Computed values

[DFT-PBEsol] LuNbS4 (space group P2/c): E_form = -1.32 eV/atom